Computed values

Q: What does r2SCAN meta-GGA give for Ca₃AgAu₂ in #65?
A: The computed band gap E_g is 0.00 eV.

Q: What does HSE06 hybrid DFT give for C₂₀H₁₂F₄N₂ in #14?
A: The computed band gap E_g is 2.77 eV.

Task: estimate the HSE06 hybrid DFT result for Mn₇V₅O₁₆ in #14.
Answer: computed band gap E_g 1.73 eV

Q: What does GW (G0W0 from r2SCAN) give for Ba₂Nb₂O₇ in #12?
A: The computed band gap E_g is 6.40 eV.

Task: estimate the r2SCAN meta-GGA result for SrPtIn₄ in #63.
Answer: computed band gap E_g 0.00 eV

Q: What does r2SCAN meta-GGA give for V₂PdPt in #123?
A: The computed band gap E_g is 0.00 eV.

Task: estimate the r2SCAN+rVV10 result for Y₆MgSe₈ in #225.
Answer: computed band gap E_g 0.00 eV

Q: What does HSE06 hybrid DFT give for CsRbCd2Sb2 in P-3m1?
A: The computed band gap E_g is 0.75 eV.

Task: estimate the HSE06 hybrid DFT result for Rb₃ZnH₅ in #140.
Answer: computed band gap E_g 4.32 eV

Task: estimate the HSE06 hybrid DFT result for La₂BiH₃ in #12.
Answer: computed band gap E_g 0.88 eV

Q: What does HSE06 hybrid DFT give for Cs4KLiFe2F12 in R-3m?
A: The computed band gap E_g is 5.37 eV.

Task: estimate the HSE06 hybrid DFT result for Ca₃Cr₃N₅ in #2.
Answer: computed band gap E_g 0.41 eV